Calculated properties

binary-encounter-Bethe (BEB) theory on Hartree-Fock orbitals with an ωB97M-V threshold predicts that gaseous BCl2(O2CH) (name: dichloro(formato)borane) (remark: not checked against measurements) has a total electron-impact ionization cross section at 12 eV of 0.0410 Å².

binary-encounter-Bethe (BEB) theory on G0W0 levels//ωB97X-D3(BJ) gives gaseous RhF3 (name: rhodium trifluoride) (remark: not checked against measurements) a total electron-impact ionization cross section at 12 eV of 0.0161 Å², a total electron-impact ionization cross section at 15 eV of 0.373 Å², a total electron-impact ionization cross section at 20 eV of 1.84 Å², a total electron-impact ionization cross section at 30 eV of 4.46 Å², a total electron-impact ionization cross section at 50 eV of 7.10 Å² and a total electron-impact ionization cross section at 70 eV of 8.16 Å².

binary-encounter-Bethe (BEB) theory on G0W0 levels//ωB97X-D3(BJ) predicts that gaseous NbEtCl4 (name: tetrachloro(ethyl)niobium) (remark: not checked against measurements) has a total electron-impact ionization cross section at 12 eV of 0.403 Å², a total electron-impact ionization cross section at 15 eV of 3.39 Å², a total electron-impact ionization cross section at 20 eV of 9.44 Å², a total electron-impact ionization cross section at 30 eV of 17.3 Å², a total electron-impact ionization cross section at 50 eV of 23.3 Å² and a total electron-impact ionization cross section at 70 eV of 24.4 Å².

binary-encounter-Bethe (BEB) theory on G0W0 levels//ωB97X-D3(BJ) predicts that gaseous AlClBr2 (name: dibromochloroaluminium) (remark: not checked against measurements) has a total electron-impact ionization cross section at 12 eV of 0.212 Å², a total electron-impact ionization cross section at 15 eV of 2.40 Å², a total electron-impact ionization cross section at 20 eV of 6.21 Å², a total electron-impact ionization cross section at 30 eV of 10.8 Å², a total electron-impact ionization cross section at 50 eV of 13.9 Å² and a total electron-impact ionization cross section at 70 eV of 14.1 Å².

binary-encounter-Bethe (BEB) theory on G0W0 levels//ωB97X-D3(BJ) gives gaseous MnOBr2 (name: dibromooxomanganese) (remark: not checked against measurements) a total electron-impact ionization cross section at 12 eV of 0.328 Å², a total electron-impact ionization cross section at 15 eV of 2.14 Å², a total electron-impact ionization cross section at 20 eV of 5.17 Å², a total electron-impact ionization cross section at 30 eV of 8.99 Å², a total electron-impact ionization cross section at 50 eV of 12.0 Å² and a total electron-impact ionization cross section at 70 eV of 12.6 Å².

binary-encounter-Bethe (BEB) theory on G0W0 levels//ωB97X-D3(BJ) predicts that gaseous TiF4(SMe2) (name: (dimethyl sulfide)tetrafluorotitanium) (remark: not checked against measurements) has a total electron-impact ionization cross section at 12 eV of 0.223 Å², a total electron-impact ionization cross section at 15 eV of 0.942 Å², a total electron-impact ionization cross section at 20 eV of 4.23 Å², a total electron-impact ionization cross section at 30 eV of 9.72 Å², a total electron-impact ionization cross section at 50 eV of 14.9 Å² and a total electron-impact ionization cross section at 70 eV of 16.7 Å².

binary-encounter-Bethe (BEB) theory on G0W0 levels//ωB97X-D3(BJ) gives gaseous GaF (name: gallium monofluoride) (remark: not checked against measurements) a total electron-impact ionization cross section at 12 eV of 0.163 Å², a total electron-impact ionization cross section at 15 eV of 0.571 Å², a total electron-impact ionization cross section at 20 eV of 1.45 Å², a total electron-impact ionization cross section at 30 eV of 2.65 Å², a total electron-impact ionization cross section at 50 eV of 3.86 Å² and a total electron-impact ionization cross section at 70 eV of 4.29 Å².

binary-encounter-Bethe (BEB) theory on Hartree-Fock orbitals with an ωB97M-V threshold gives gaseous GaMeBr2 (name: dibromo(methyl)gallium) (remark: not checked against measurements) a total electron-impact ionization cross section at 12 eV of 0.451 Å².

binary-encounter-Bethe (BEB) theory on G0W0 levels//ωB97X-D3(BJ) predicts that gaseous AsN (name: arsenic mononitride) (remark: not checked against measurements) has a total electron-impact ionization cross section at 12 eV of 0.158 Å², a total electron-impact ionization cross section at 15 eV of 1.04 Å², a total electron-impact ionization cross section at 20 eV of 2.36 Å², a total electron-impact ionization cross section at 30 eV of 4.06 Å², a total electron-impact ionization cross section at 50 eV of 5.31 Å² and a total electron-impact ionization cross section at 70 eV of 5.49 Å².

binary-encounter-Bethe (BEB) theory on Hartree-Fock orbitals with an ωB97M-V threshold predicts that gaseous VO2Cl (name: chlorodioxovanadium) (remark: not checked against measurements; its ionization threshold is unsure) has a total electron-impact ionization cross section at 12 eV of 0.0178 Å².

binary-encounter-Bethe (BEB) theory on G0W0 levels//ωB97X-D3(BJ) gives gaseous B(SiH3)Cl2 (name: dichloro(silyl)borane) (remark: not checked against measurements) a total electron-impact ionization cross section at 12 eV of 0.158 Å², a total electron-impact ionization cross section at 15 eV of 1.69 Å², a total electron-impact ionization cross section at 20 eV of 5.04 Å², a total electron-impact ionization cross section at 30 eV of 9.50 Å², a total electron-impact ionization cross section at 50 eV of 12.7 Å² and a total electron-impact ionization cross section at 70 eV of 13.0 Å².

binary-encounter-Bethe (BEB) theory on G0W0 levels//ωB97X-D3(BJ) gives gaseous As(OH)3 (name: trihydroxyarsine) (remark: not checked against measurements) a total electron-impact ionization cross section at 12 eV of 0.121 Å², a total electron-impact ionization cross section at 15 eV of 0.910 Å², a total electron-impact ionization cross section at 20 eV of 2.75 Å², a total electron-impact ionization cross section at 30 eV of 5.65 Å², a total electron-impact ionization cross section at 50 eV of 8.38 Å² and a total electron-impact ionization cross section at 70 eV of 9.22 Å².

binary-encounter-Bethe (BEB) theory on G0W0 levels//ωB97X-D3(BJ) gives gaseous InCl2(OH) (name: dichloro(hydroxo)indium) (remark: not checked against measurements) a total electron-impact ionization cross section at 12 eV of 0.0238 Å², a total electron-impact ionization cross section at 15 eV of 1.54 Å², a total electron-impact ionization cross section at 20 eV of 4.35 Å², a total electron-impact ionization cross section at 30 eV of 8.09 Å², a total electron-impact ionization cross section at 50 eV of 11.5 Å² and a total electron-impact ionization cross section at 70 eV of 12.3 Å².

binary-encounter-Bethe (BEB) theory on G0W0 levels//ωB97X-D3(BJ) predicts that gaseous P2 (name: diphosphorus) (remark: not checked against measurements) has a total electron-impact ionization cross section at 12 eV of 0.733 Å², a total electron-impact ionization cross section at 15 eV of 2.19 Å², a total electron-impact ionization cross section at 20 eV of 4.23 Å², a total electron-impact ionization cross section at 30 eV of 6.56 Å², a total electron-impact ionization cross section at 50 eV of 7.73 Å² and a total electron-impact ionization cross section at 70 eV of 7.57 Å².

binary-encounter-Bethe (BEB) theory on G0W0 levels//ωB97X-D3(BJ) predicts that gaseous BrNO (name: nitrosyl bromide) (remark: not checked against measurements) has a total electron-impact ionization cross section at 12 eV of 0.461 Å², a total electron-impact ionization cross section at 15 eV of 1.56 Å², a total electron-impact ionization cross section at 20 eV of 3.05 Å², a total electron-impact ionization cross section at 30 eV of 5.28 Å², a total electron-impact ionization cross section at 50 eV of 7.07 Å² and a total electron-impact ionization cross section at 70 eV of 7.43 Å².

binary-encounter-Bethe (BEB) theory on G0W0 levels//ωB97X-D3(BJ) predicts that gaseous SbOBr3 (name: tribromooxoantimony) (remark: not checked against measurements) has a total electron-impact ionization cross section at 12 eV of 0.364 Å², a total electron-impact ionization cross section at 15 eV of 3.02 Å², a total electron-impact ionization cross section at 20 eV of 7.46 Å², a total electron-impact ionization cross section at 30 eV of 13.0 Å², a total electron-impact ionization cross section at 50 eV of 17.0 Å² and a total electron-impact ionization cross section at 70 eV of 17.5 Å².